Calculated properties

Q: What does LAK give for SnPbSi2Ge4 in I-4?
A: The energy relative to the composition-weighted average of SnSiGe2 and PbSiGe2 in their I-42d forms is 3.215 meV atom⁻¹.